With r2SCAN, we obtain for Ag2InGaO4 (P2/m) (1 + 1 superlattice) a volume of 13.4 Å³ per atom.